Relaxed structures from a DFT study of the reaction SiH2CH3* → SiH(CH3)* + H* (decomposition of an adsorbed fragment; the group's H moves to a surface Ge atom that is bonded to its site, and its Si atom bonds to a surface Ge atom that is bonded to its site) at neighbouring atoms of two dimers in one row (Ge-SiH2CH3 and Ge-H) on otherwise clean Ge(001)-2×1

They can include metastable forms and reference structures, such as a clean host or a free molecule. Learned potentials proposed many of the starting structures, and made any amorphous part.

A slab (CGe112H38Si), relaxed in r2SCAN+rVV10 with the first 64 atoms held:
152
Lattice="16.001 0 0 0 16.001 0 0 0 27.5" pbc="T T F"
H 2 0.829 6
H 6 0.829 6
H 10.001 0.829 6
H 14.001 0.829 6
H 2 3.171 6
H 6 3.171 6
H 10.001 3.171 6
H 14.001 3.171 6
H 2 4.829 6
H 6 4.829 6
H 10.001 4.829 6
H 14.001 4.829 6
H 2 7.171 6
H 6 7.171 6
H 10.001 7.171 6
H 14.001 7.171 6
H 2 8.83 6
H 6 8.83 6
H 10.001 8.83 6
H 14.001 8.83 6
H 2 11.172 6
H 6 11.172 6
H 10.001 11.172 6
H 14.001 11.172 6
H 2 12.83 6
H 6 12.83 6
H 10.001 12.83 6
H 14.001 12.83 6
H 2 15.172 6
H 6 15.172 6
H 10.001 15.172 6
H 14.001 15.172 6
Ge 2 2 7
Ge 6 2 7
Ge 10.001 2 7
Ge 14.001 2 7
Ge 2 6 7
Ge 6 6 7
Ge 10.001 6 7
Ge 14.001 6 7
Ge 2 10.001 7
Ge 6 10.001 7
Ge 10.001 10.001 7
Ge 14.001 10.001 7
Ge 2 14.001 7
Ge 6 14.001 7
Ge 10.001 14.001 7
Ge 14.001 14.001 7
Ge 0 2 8.414
Ge 4 2 8.414
Ge 8.001 2 8.414
Ge 12.001 2 8.414
Ge 0 6 8.414
Ge 4 6 8.414
Ge 8.001 6 8.414
Ge 12.001 6 8.414
Ge 0 10.001 8.414
Ge 4 10.001 8.414
Ge 8.001 10.001 8.414
Ge 12.001 10.001 8.414
Ge 0 14.001 8.414
Ge 4 14.001 8.414
Ge 8.001 14.001 8.414
Ge 12.001 14.001 8.414
Ge 4.025 0 9.83
Ge 7.969 0.004 9.834
Ge 12.035 0.001 9.821
Ge 15.944 -0.001 9.822
Ge 4.05 4 9.816
Ge 7.963 4.001 9.816
Ge 12.042 3.997 9.823
Ge 15.982 3.999 9.825
Ge 4.027 8 9.829
Ge 7.949 8.001 9.823
Ge 12.025 8.002 9.816
Ge 15.95 8.003 9.816
Ge 4.052 12.002 9.816
Ge 7.984 11.992 9.826
Ge 12.05 12 9.832
Ge 15.977 12.005 9.829
Ge 1.973 -0.001 11.144
Ge 2.025 4.002 11.145
Ge 9.998 3.987 11.136
Ge 1.977 8.003 11.143
Ge 9.99 8.007 11.138
Ge 2.027 12.006 11.143
Ge 10.02 11.997 11.166
Ge 10.012 15.984 11.158
Ge 5.995 0.003 11.329
Ge 6.006 4.001 11.322
Ge 14.014 3.985 11.319
Ge 5.989 8.001 11.341
Ge 13.982 8.02 11.313
Ge 6.014 12.001 11.313
Ge 14.018 12.028 11.338
Ge 13.985 15.985 11.334
Ge 2 2.001 12.533
Ge 9.997 1.998 12.54
Ge 2 6.004 12.533
Ge 9.932 5.997 12.495
Ge 1.997 10.003 12.529
Ge 1.995 14.002 12.54
Ge 10.046 13.996 12.545
Ge 9.965 9.975 12.553
Ge 14.04 6.002 12.741
Ge 5.995 2.002 12.788
Ge 14.003 1.994 12.788
Ge 5.998 5.992 12.793
Ge 5.987 10.015 12.787
Ge 14.004 10.016 12.78
Ge 5.998 13.999 12.776
Ge 13.945 14.009 12.835
Ge 11.936 5.992 14.038
Ge 11.921 1.846 14.137
Ge 0.087 1.866 14.128
Ge 3.911 2.131 14.127
Ge 8.08 2.12 14.129
Ge 3.912 5.87 14.128
Ge 8.094 5.895 14.112
Ge 0.09 6.133 14.13
Ge 0.086 9.884 14.121
Ge 3.906 10.138 14.129
Ge 8.077 10.054 14.107
Ge 11.93 10.259 14.122
Ge 3.918 13.87 14.127
Ge 8.096 13.933 14.087
Ge 0.066 14.139 14.122
Ge 11.852 13.979 14.185
Ge 9.038 0.016 14.925
Ge 10.93 3.94 14.92
Ge 0.981 3.997 14.914
Ge 3.015 8.003 14.912
Ge 11.096 8.109 14.874
Ge 0.976 12.018 14.912
Ge 3.018 15.998 14.913
Ge 8.632 7.982 15.305
Ge 8.868 12.001 15.399
Ge 3.372 4.002 15.741
Ge 8.55 4.013 15.721
Ge 0.619 8.013 15.737
Ge 3.368 12.007 15.743
Ge 0.627 15.996 15.74
Ge 11.409 15.955 15.707
Ge 11.409 12.07 15.78
H 8.1 12.028 16.738
Si 8.256 8.064 17.659
H 6.794 7.886 17.874
H 8.627 9.434 18.102
H 8.914 5.766 18.309
H 10.299 6.862 18.387
C 9.231 6.771 18.592
H 9.08 6.891 19.667

A slab (CGe112H38Si), relaxed in r2SCAN+rVV10 with the first 64 atoms held:
152
Lattice="16.001 0 0 0 16.001 0 0 0 27.5" pbc="T T F"
H 2 0.829 6
H 6 0.829 6
H 10.001 0.829 6
H 14.001 0.829 6
H 2 3.171 6
H 6 3.171 6
H 10.001 3.171 6
H 14.001 3.171 6
H 2 4.829 6
H 6 4.829 6
H 10.001 4.829 6
H 14.001 4.829 6
H 2 7.171 6
H 6 7.171 6
H 10.001 7.171 6
H 14.001 7.171 6
H 2 8.83 6
H 6 8.83 6
H 10.001 8.83 6
H 14.001 8.83 6
H 2 11.172 6
H 6 11.172 6
H 10.001 11.172 6
H 14.001 11.172 6
H 2 12.83 6
H 6 12.83 6
H 10.001 12.83 6
H 14.001 12.83 6
H 2 15.172 6
H 6 15.172 6
H 10.001 15.172 6
H 14.001 15.172 6
Ge 2 2 7
Ge 6 2 7
Ge 10.001 2 7
Ge 14.001 2 7
Ge 2 6 7
Ge 6 6 7
Ge 10.001 6 7
Ge 14.001 6 7
Ge 2 10.001 7
Ge 6 10.001 7
Ge 10.001 10.001 7
Ge 14.001 10.001 7
Ge 2 14.001 7
Ge 6 14.001 7
Ge 10.001 14.001 7
Ge 14.001 14.001 7
Ge 0 2 8.414
Ge 4 2 8.414
Ge 8.001 2 8.414
Ge 12.001 2 8.414
Ge 0 6 8.414
Ge 4 6 8.414
Ge 8.001 6 8.414
Ge 12.001 6 8.414
Ge 0 10.001 8.414
Ge 4 10.001 8.414
Ge 8.001 10.001 8.414
Ge 12.001 10.001 8.414
Ge 0 14.001 8.414
Ge 4 14.001 8.414
Ge 8.001 14.001 8.414
Ge 12.001 14.001 8.414
Ge 4.025 0.001 9.831
Ge 7.969 0.004 9.834
Ge 12.035 0.001 9.821
Ge 4.05 3.999 9.816
Ge 7.962 4.002 9.816
Ge 12.041 3.997 9.824
Ge 15.981 3.998 9.824
Ge 4.027 8 9.829
Ge 7.949 8.001 9.823
Ge 12.025 8.002 9.816
Ge 15.951 8.003 9.817
Ge 4.052 12.002 9.816
Ge 7.984 11.992 9.826
Ge 12.051 12 9.831
Ge 15.977 12.005 9.829
Ge 15.944 15.999 9.823
Ge 2.025 4.002 11.144
Ge 9.998 3.987 11.137
Ge 1.977 8.005 11.143
Ge 9.99 8.006 11.138
Ge 2.026 12.006 11.142
Ge 1.973 15.999 11.145
Ge 10.02 11.999 11.163
Ge 10.012 15.984 11.159
Ge 5.995 0.004 11.331
Ge 6.005 4.001 11.321
Ge 14.014 3.984 11.319
Ge 5.988 8 11.34
Ge 13.982 8.02 11.313
Ge 6.013 12.002 11.312
Ge 14.018 12.027 11.338
Ge 13.984 15.984 11.335
Ge 2 2.001 12.532
Ge 9.995 1.998 12.542
Ge 1.999 6.005 12.531
Ge 9.929 5.998 12.496
Ge 1.997 10.005 12.53
Ge 9.969 9.977 12.549
Ge 1.995 14.001 12.541
Ge 10.047 13.996 12.544
Ge 14.041 6.002 12.739
Ge 5.997 2.003 12.791
Ge 14.002 1.993 12.788
Ge 5.997 5.991 12.793
Ge 5.985 10.015 12.785
Ge 14.005 10.015 12.782
Ge 5.995 13.999 12.775
Ge 13.945 14.007 12.836
Ge 11.938 5.99 14.038
Ge 11.92 1.847 14.137
Ge 0.087 1.864 14.128
Ge 3.91 2.13 14.126
Ge 8.08 2.133 14.137
Ge 3.911 5.868 14.127
Ge 8.091 5.895 14.114
Ge 0.091 6.131 14.129
Ge 0.087 9.883 14.123
Ge 3.905 10.136 14.129
Ge 8.079 10.055 14.098
Ge 11.928 10.254 14.123
Ge 3.917 13.867 14.13
Ge 8.096 13.943 14.083
Ge 0.067 14.135 14.123
Ge 11.851 13.978 14.185
Ge 9.038 0.026 14.924
Ge 10.926 3.941 14.92
Ge 0.981 3.995 14.912
Ge 3.015 8.001 14.911
Ge 11.094 8.103 14.875
Ge 0.979 12.015 14.917
Ge 3.018 15.997 14.913
Ge 8.628 7.986 15.3
Ge 8.865 12.006 15.384
Ge 3.371 4 15.741
Ge 8.552 4.024 15.741
Ge 0.619 8.01 15.737
Ge 3.372 12.002 15.747
Ge 0.627 15.995 15.74
Ge 11.408 15.956 15.707
Ge 11.406 12.067 15.779
H 8.095 12.025 16.726
Si 8.259 8.085 17.654
H 6.862 8.558 17.851
H 9.444 10.234 18.038
H 8.368 6.709 18.207
H 10.508 8.86 18.348
C 9.489 9.233 18.469
H 9.284 9.315 19.539

A slab (CGe112H40Si), relaxed in r2SCAN+rVV10 with the first 64 atoms held:
154
Lattice="16.001 0 0 0 16.001 0 0 0 27.5" pbc="T T F"
H 2 0.829 6
H 6 0.829 6
H 10.001 0.829 6
H 14.001 0.829 6
H 2 3.171 6
H 6 3.171 6
H 10.001 3.171 6
H 14.001 3.171 6
H 2 4.829 6
H 6 4.829 6
H 10.001 4.829 6
H 14.001 4.829 6
H 2 7.171 6
H 6 7.171 6
H 10.001 7.171 6
H 14.001 7.171 6
H 2 8.83 6
H 6 8.83 6
H 10.001 8.83 6
H 14.001 8.83 6
H 2 11.172 6
H 6 11.172 6
H 10.001 11.172 6
H 14.001 11.172 6
H 2 12.83 6
H 6 12.83 6
H 10.001 12.83 6
H 14.001 12.83 6
H 2 15.172 6
H 6 15.172 6
H 10.001 15.172 6
H 14.001 15.172 6
Ge 2 2 7
Ge 6 2 7
Ge 10.001 2 7
Ge 14.001 2 7
Ge 2 6 7
Ge 6 6 7
Ge 10.001 6 7
Ge 14.001 6 7
Ge 2 10.001 7
Ge 6 10.001 7
Ge 10.001 10.001 7
Ge 14.001 10.001 7
Ge 2 14.001 7
Ge 6 14.001 7
Ge 10.001 14.001 7
Ge 14.001 14.001 7
Ge 0 2 8.414
Ge 4 2 8.414
Ge 8.001 2 8.414
Ge 12.001 2 8.414
Ge 0 6 8.414
Ge 4 6 8.414
Ge 8.001 6 8.414
Ge 12.001 6 8.414
Ge 0 10.001 8.414
Ge 4 10.001 8.414
Ge 8.001 10.001 8.414
Ge 12.001 10.001 8.414
Ge 0 14.001 8.414
Ge 4 14.001 8.414
Ge 8.001 14.001 8.414
Ge 12.001 14.001 8.414
Ge 4.02 -0.001 9.828
Ge 7.944 0.001 9.825
Ge 12.014 0.004 9.822
Ge 15.942 0.001 9.822
Ge 4.059 3.999 9.821
Ge 7.987 3.997 9.82
Ge 12.06 3.998 9.824
Ge 15.98 4.001 9.827
Ge 4.015 8.001 9.825
Ge 7.954 8.001 9.822
Ge 12.021 7.998 9.819
Ge 15.94 8 9.823
Ge 4.061 12.002 9.823
Ge 7.982 12.003 9.819
Ge 12.049 12.001 9.822
Ge 15.984 12.001 9.826
Ge 1.971 0.001 11.146
Ge 9.976 0 11.149
Ge 2.028 4.001 11.142
Ge 10.026 4.001 11.143
Ge 1.969 8.002 11.144
Ge 9.986 8.004 11.143
Ge 2.03 12.005 11.145
Ge 10.018 12.001 11.142
Ge 13.973 0.007 11.323
Ge 6.029 3.992 11.32
Ge 14.023 4.007 11.338
Ge 5.983 8.006 11.319
Ge 13.974 7.994 11.33
Ge 6.028 12.007 11.328
Ge 14.018 11.996 11.324
Ge 5.979 15.994 11.336
Ge 2 2.003 12.532
Ge 10.002 2.004 12.54
Ge 1.996 6 12.532
Ge 10.042 5.995 12.51
Ge 1.998 10.003 12.532
Ge 10.003 10.002 12.505
Ge 2.001 14.003 12.539
Ge 9.965 14.005 12.517
Ge 6 1.999 12.792
Ge 14.002 2.001 12.795
Ge 5.989 5.999 12.765
Ge 13.982 6.002 12.808
Ge 6.002 10 12.783
Ge 14 9.998 12.787
Ge 6.019 14 12.807
Ge 14.013 14.002 12.773
Ge 0.09 1.871 14.13
Ge 8.084 1.86 14.139
Ge 3.912 2.127 14.128
Ge 11.916 2.146 14.141
Ge 3.911 5.869 14.119
Ge 11.876 5.907 14.126
Ge 8.1 6.039 14.055
Ge 0.083 6.129 14.128
Ge 0.086 9.867 14.131
Ge 8.122 9.994 14.061
Ge 11.879 9.996 14.066
Ge 3.913 10.13 14.12
Ge 3.922 13.867 14.13
Ge 11.904 13.975 14.07
Ge 0.087 14.128 14.135
Ge 8.124 14.09 14.125
Ge 10.956 0.048 14.935
Ge 0.988 4.002 14.918
Ge 9.033 3.962 14.935
Ge 3.017 8 14.913
Ge 0.985 11.996 14.92
Ge 3.016 15.995 14.916
Ge 11.272 7.974 15.311
Ge 8.714 12.02 15.311
Ge 11.207 11.989 15.33
Ge 8.776 8.01 15.361
Ge 0.625 0.001 15.745
Ge 3.383 4.002 15.74
Ge 11.417 4.027 15.744
Ge 0.626 7.995 15.746
Ge 3.379 11.996 15.741
Ge 8.577 15.976 15.738
H 5.556 7.172 16.724
H 11.78 8.016 16.765
H 8.215 11.981 16.767
H 11.769 12.012 16.761
H 5.619 8.933 16.914
C 5.922 7.982 17.36
Si 7.787 7.895 17.517
H 8.204 6.606 18.134
H 5.442 7.893 18.337
H 8.301 9.009 18.357

A slab (CGe112H38Si), relaxed in r2SCAN+rVV10 with the first 64 atoms held:
152
Lattice="16.001 0 0 0 16.001 0 0 0 27.5" pbc="T T F"
H 2 0.829 6
H 6 0.829 6
H 10.001 0.829 6
H 14.001 0.829 6
H 2 3.171 6
H 6 3.171 6
H 10.001 3.171 6
H 14.001 3.171 6
H 2 4.829 6
H 6 4.829 6
H 10.001 4.829 6
H 14.001 4.829 6
H 2 7.171 6
H 6 7.171 6
H 10.001 7.171 6
H 14.001 7.171 6
H 2 8.83 6
H 6 8.83 6
H 10.001 8.83 6
H 14.001 8.83 6
H 2 11.172 6
H 6 11.172 6
H 10.001 11.172 6
H 14.001 11.172 6
H 2 12.83 6
H 6 12.83 6
H 10.001 12.83 6
H 14.001 12.83 6
H 2 15.172 6
H 6 15.172 6
H 10.001 15.172 6
H 14.001 15.172 6
Ge 2 2 7
Ge 6 2 7
Ge 10.001 2 7
Ge 14.001 2 7
Ge 2 6 7
Ge 6 6 7
Ge 10.001 6 7
Ge 14.001 6 7
Ge 2 10.001 7
Ge 6 10.001 7
Ge 10.001 10.001 7
Ge 14.001 10.001 7
Ge 2 14.001 7
Ge 6 14.001 7
Ge 10.001 14.001 7
Ge 14.001 14.001 7
Ge 0 2 8.414
Ge 4 2 8.414
Ge 8.001 2 8.414
Ge 12.001 2 8.414
Ge 0 6 8.414
Ge 4 6 8.414
Ge 8.001 6 8.414
Ge 12.001 6 8.414
Ge 0 10.001 8.414
Ge 4 10.001 8.414
Ge 8.001 10.001 8.414
Ge 12.001 10.001 8.414
Ge 0 14.001 8.414
Ge 4 14.001 8.414
Ge 8.001 14.001 8.414
Ge 12.001 14.001 8.414
Ge 7.943 0 9.83
Ge 12.01 0.004 9.827
Ge 15.935 -0.001 9.826
Ge 4.054 3.997 9.817
Ge 7.982 4.002 9.819
Ge 12.064 3.999 9.819
Ge 15.985 3.999 9.821
Ge 4.013 8.002 9.823
Ge 7.944 8.002 9.82
Ge 12.023 8 9.818
Ge 15.939 8.002 9.822
Ge 4.065 12.002 9.821
Ge 7.994 11.999 9.832
Ge 12.062 12 9.824
Ge 15.991 12.002 9.824
Ge 4.017 15.999 9.829
Ge 2.027 3.998 11.142
Ge 10.029 3.994 11.133
Ge 1.968 8.002 11.144
Ge 9.982 8.017 11.134
Ge 2.035 12.004 11.144
Ge 1.966 15.998 11.145
Ge 9.973 -0.001 11.158
Ge 10.043 12.019 11.162
Ge 6.019 3.985 11.315
Ge 14.03 3.992 11.325
Ge 5.975 8.01 11.322
Ge 13.972 8.005 11.33
Ge 6.027 12.013 11.328
Ge 14.032 12.01 11.323
Ge 5.975 15.988 11.337
Ge 13.965 15.998 11.332
Ge 1.996 2 12.532
Ge 10.001 2.015 12.539
Ge 1.993 5.999 12.528
Ge 10.003 6.007 12.495
Ge 1.995 10.002 12.532
Ge 9.976 9.995 12.532
Ge 1.998 14 12.542
Ge 9.968 14.016 12.557
Ge 5.992 1.994 12.789
Ge 13.992 1.997 12.795
Ge 5.961 5.993 12.752
Ge 14.009 5.994 12.776
Ge 5.988 10.01 12.782
Ge 13.996 10.012 12.786
Ge 6.024 13.996 12.817
Ge 13.975 13.999 12.799
Ge 8.063 6.007 14.044
Ge 8.073 1.832 14.131
Ge 0.081 1.865 14.127
Ge 3.906 2.124 14.127
Ge 11.903 2.109 14.134
Ge 11.912 5.839 14.094
Ge 3.899 5.87 14.123
Ge 0.085 6.125 14.127
Ge 0.081 9.875 14.125
Ge 3.907 10.137 14.127
Ge 8.089 10.054 14.081
Ge 11.907 10.204 14.122
Ge 11.889 13.845 14.144
Ge 3.92 13.866 14.131
Ge 0.072 14.128 14.126
Ge 8.119 14.053 14.146
Ge 8.996 3.934 14.937
Ge 0.982 3.994 14.915
Ge 3.013 8.006 14.912
Ge 11.186 8.02 14.888
Ge 0.979 12.004 14.917
Ge 3.011 15.992 14.916
Ge 10.986 15.973 14.904
Ge 8.722 8.013 15.298
Ge 8.801 12.022 15.368
Ge 3.376 3.998 15.74
Ge 11.392 3.994 15.748
Ge 0.618 8.001 15.738
Ge 3.372 12.002 15.746
Ge 0.619 15.996 15.74
Ge 8.609 15.96 15.721
Ge 11.348 12.009 15.796
H 8.073 11.982 16.732
H 5.701 6.97 16.867
H 5.664 8.74 16.912
C 6.036 7.848 17.423
Si 7.905 7.887 17.525
H 8.432 6.647 18.155
H 8.381 9.061 18.302
H 5.589 7.813 18.419

A slab (CGe112H38Si), relaxed in r2SCAN+rVV10 with the first 64 atoms held:
152
Lattice="16.001 0 0 0 16.001 0 0 0 27.5" pbc="T T F"
H 2 0.829 6
H 6 0.829 6
H 10.001 0.829 6
H 14.001 0.829 6
H 2 3.171 6
H 6 3.171 6
H 10.001 3.171 6
H 14.001 3.171 6
H 2 4.829 6
H 6 4.829 6
H 10.001 4.829 6
H 14.001 4.829 6
H 2 7.171 6
H 6 7.171 6
H 10.001 7.171 6
H 14.001 7.171 6
H 2 8.83 6
H 6 8.83 6
H 10.001 8.83 6
H 14.001 8.83 6
H 2 11.172 6
H 6 11.172 6
H 10.001 11.172 6
H 14.001 11.172 6
H 2 12.83 6
H 6 12.83 6
H 10.001 12.83 6
H 14.001 12.83 6
H 2 15.172 6
H 6 15.172 6
H 10.001 15.172 6
H 14.001 15.172 6
Ge 2 2 7
Ge 6 2 7
Ge 10.001 2 7
Ge 14.001 2 7
Ge 2 6 7
Ge 6 6 7
Ge 10.001 6 7
Ge 14.001 6 7
Ge 2 10.001 7
Ge 6 10.001 7
Ge 10.001 10.001 7
Ge 14.001 10.001 7
Ge 2 14.001 7
Ge 6 14.001 7
Ge 10.001 14.001 7
Ge 14.001 14.001 7
Ge 0 2 8.414
Ge 4 2 8.414
Ge 8.001 2 8.414
Ge 12.001 2 8.414
Ge 0 6 8.414
Ge 4 6 8.414
Ge 8.001 6 8.414
Ge 12.001 6 8.414
Ge 0 10.001 8.414
Ge 4 10.001 8.414
Ge 8.001 10.001 8.414
Ge 12.001 10.001 8.414
Ge 0 14.001 8.414
Ge 4 14.001 8.414
Ge 8.001 14.001 8.414
Ge 12.001 14.001 8.414
Ge 7.943 0 9.829
Ge 12.01 0.004 9.827
Ge 15.935 -0.001 9.826
Ge 4.055 3.997 9.817
Ge 7.982 4.002 9.819
Ge 12.064 3.999 9.82
Ge 15.985 3.999 9.821
Ge 4.013 8.001 9.823
Ge 7.944 8.002 9.82
Ge 12.023 8 9.818
Ge 15.939 8.002 9.822
Ge 4.065 12.002 9.821
Ge 7.995 11.999 9.832
Ge 12.062 12 9.825
Ge 15.99 12.002 9.824
Ge 4.016 15.999 9.829
Ge 2.027 3.997 11.141
Ge 10.029 3.995 11.134
Ge 1.968 8.001 11.144
Ge 9.983 8.018 11.134
Ge 2.035 12.004 11.143
Ge 1.966 15.998 11.145
Ge 9.973 -0.001 11.159
Ge 10.043 12.018 11.163
Ge 6.019 3.985 11.316
Ge 14.03 3.992 11.325
Ge 5.975 8.01 11.321
Ge 13.972 8.005 11.33
Ge 6.027 12.013 11.328
Ge 14.032 12.01 11.324
Ge 5.975 15.987 11.337
Ge 13.965 15.998 11.332
Ge 1.996 1.999 12.532
Ge 10.001 2.015 12.539
Ge 1.993 5.998 12.528
Ge 10.004 6.008 12.496
Ge 1.996 10.002 12.531
Ge 9.979 9.995 12.532
Ge 1.998 14 12.541
Ge 9.968 14.016 12.557
Ge 5.992 1.994 12.789
Ge 13.992 1.997 12.795
Ge 5.962 5.993 12.752
Ge 14.009 5.995 12.776
Ge 5.989 10.009 12.782
Ge 13.997 10.012 12.786
Ge 6.025 13.996 12.816
Ge 13.976 14 12.798
Ge 8.063 6.007 14.044
Ge 8.073 1.831 14.132
Ge 0.082 1.866 14.127
Ge 3.906 2.124 14.126
Ge 11.903 2.111 14.134
Ge 11.912 5.839 14.096
Ge 3.9 5.87 14.124
Ge 0.086 6.126 14.127
Ge 0.083 9.876 14.124
Ge 3.908 10.137 14.125
Ge 8.091 10.053 14.08
Ge 11.908 10.201 14.122
Ge 11.89 13.847 14.144
Ge 3.921 13.867 14.13
Ge 0.073 14.129 14.126
Ge 8.12 14.052 14.147
Ge 8.996 3.934 14.938
Ge 0.982 3.995 14.916
Ge 3.012 8.006 14.911
Ge 11.187 8.019 14.891
Ge 0.98 12.005 14.917
Ge 3.011 15.992 14.915
Ge 10.986 15.976 14.903
Ge 8.723 8.012 15.298
Ge 8.798 12.021 15.367
Ge 3.377 3.998 15.741
Ge 11.393 3.994 15.749
Ge 0.619 8.002 15.737
Ge 3.373 12.002 15.745
Ge 0.62 15.997 15.739
Ge 8.609 15.96 15.722
Ge 11.346 12.009 15.792
H 8.075 11.979 16.732
H 5.656 7.116 16.863
H 5.709 8.886 16.933
C 6.036 7.969 17.431
Si 7.905 7.909 17.527
H 8.371 6.639 18.146
H 8.444 9.052 18.31
H 5.591 7.942 18.427

A slab (CGe112H40Si), relaxed in r2SCAN+rVV10 with the first 64 atoms held:
154
Lattice="16.001 0 0 0 16.001 0 0 0 27.5" pbc="T T F"
H 2 0.829 6
H 6 0.829 6
H 10.001 0.829 6
H 14.001 0.829 6
H 2 3.171 6
H 6 3.171 6
H 10.001 3.171 6
H 14.001 3.171 6
H 2 4.829 6
H 6 4.829 6
H 10.001 4.829 6
H 14.001 4.829 6
H 2 7.171 6
H 6 7.171 6
H 10.001 7.171 6
H 14.001 7.171 6
H 2 8.83 6
H 6 8.83 6
H 10.001 8.83 6
H 14.001 8.83 6
H 2 11.172 6
H 6 11.172 6
H 10.001 11.172 6
H 14.001 11.172 6
H 2 12.83 6
H 6 12.83 6
H 10.001 12.83 6
H 14.001 12.83 6
H 2 15.172 6
H 6 15.172 6
H 10.001 15.172 6
H 14.001 15.172 6
Ge 2 2 7
Ge 6 2 7
Ge 10.001 2 7
Ge 14.001 2 7
Ge 2 6 7
Ge 6 6 7
Ge 10.001 6 7
Ge 14.001 6 7
Ge 2 10.001 7
Ge 6 10.001 7
Ge 10.001 10.001 7
Ge 14.001 10.001 7
Ge 2 14.001 7
Ge 6 14.001 7
Ge 10.001 14.001 7
Ge 14.001 14.001 7
Ge 0 2 8.414
Ge 4 2 8.414
Ge 8.001 2 8.414
Ge 12.001 2 8.414
Ge 0 6 8.414
Ge 4 6 8.414
Ge 8.001 6 8.414
Ge 12.001 6 8.414
Ge 0 10.001 8.414
Ge 4 10.001 8.414
Ge 8.001 10.001 8.414
Ge 12.001 10.001 8.414
Ge 0 14.001 8.414
Ge 4 14.001 8.414
Ge 8.001 14.001 8.414
Ge 12.001 14.001 8.414
Ge 4.021 -0.001 9.828
Ge 7.941 0.001 9.824
Ge 12.015 0.003 9.821
Ge 15.942 0.001 9.821
Ge 4.055 3.996 9.815
Ge 7.998 4.001 9.83
Ge 12.046 4.002 9.834
Ge 15.986 3.998 9.821
Ge 4.016 8 9.825
Ge 7.948 8 9.823
Ge 12.025 7.999 9.82
Ge 15.94 7.999 9.822
Ge 4.055 12.006 9.815
Ge 7.993 11.999 9.828
Ge 12.037 11.997 9.831
Ge 15.99 12.004 9.82
Ge 1.971 0.001 11.142
Ge 9.975 -0.001 11.144
Ge 2.029 4.003 11.142
Ge 1.969 8.001 11.143
Ge 9.985 8.001 11.135
Ge 2.03 12.004 11.145
Ge 10.026 4.039 11.192
Ge 10.017 11.965 11.188
Ge 13.973 0.005 11.322
Ge 6.022 3.984 11.305
Ge 14.029 3.995 11.318
Ge 5.978 8.004 11.324
Ge 13.979 7.993 11.329
Ge 6.018 12.022 11.306
Ge 14.024 12.005 11.303
Ge 5.979 15.995 11.338
Ge 2 2.002 12.529
Ge 9.998 2.004 12.54
Ge 1.999 6.001 12.535
Ge 1.998 10.002 12.533
Ge 2.001 14.004 12.535
Ge 9.964 14.004 12.517
Ge 10.038 6.055 12.577
Ge 10.001 9.943 12.564
Ge 5.977 5.976 12.749
Ge 5.998 2.001 12.791
Ge 14.005 1.998 12.789
Ge 13.996 5.977 12.781
Ge 5.981 10.029 12.751
Ge 14.013 10.02 12.759
Ge 6.019 13.999 12.804
Ge 14.014 14 12.768
Ge 0.09 1.87 14.127
Ge 8.082 1.851 14.141
Ge 3.91 2.127 14.126
Ge 11.917 2.131 14.131
Ge 3.917 5.866 14.124
Ge 11.926 5.918 14.132
Ge 8.058 6.023 14.07
Ge 0.078 6.127 14.119
Ge 0.08 9.868 14.122
Ge 8.066 10.005 14.057
Ge 11.927 9.983 14.07
Ge 3.916 10.133 14.119
Ge 3.92 13.867 14.126
Ge 11.905 13.967 14.068
Ge 0.087 14.127 14.129
Ge 8.124 14.089 14.125
Ge 10.96 0.037 14.942
Ge 9.032 3.948 14.945
Ge 0.986 4.003 14.912
Ge 3.026 8 14.906
Ge 0.985 11.995 14.91
Ge 3.016 15.994 14.912
Ge 8.713 12.017 15.308
Ge 11.212 11.976 15.324
Ge 8.119 8.021 15.482
Ge 11.917 7.975 15.464
Ge 0.624 -0.001 15.74
Ge 3.377 3.999 15.74
Ge 11.426 4.015 15.72
Ge 0.625 7.996 15.732
Ge 3.376 11.998 15.738
Ge 8.575 15.97 15.746
H 6.809 7.993 16.297
H 13.214 8.004 16.302
H 8.224 11.979 16.767
H 11.759 12.012 16.761
Si 10.025 8.096 16.905
H 10.023 9.449 17.538
H 9.871 5.779 17.795
C 9.973 6.773 18.233
H 10.892 6.785 18.824
H 9.129 6.945 18.904
